Simulation summary

Formula & Space group & Theory & Result \\
\hline
La$_{2}$NiPd$_{4}$Sb$_{3}$ & P$\bar{4}$m2 & DFT (r2SCAN) & formation enthalpy -0.84 eV per atom \\
LaNbGe & P4/nmm & DFT (r2SCAN) & imaginary part of the dielectric constant due to interband transitions at 3 eV 14; imaginary part of the dielectric constant due to interband transitions at 5 eV 8.1 \\
CsNaSnF$_{6}$ & Pbcn & DFT (r2SCAN) & formation enthalpy -2.98 eV per atom \\
CsErSe2 & R-3m & r2SCAN+rVV10 & electron effective mass in the ab plane 0.41 m_e; conduction-band effective mass along c 0.54 m_e \\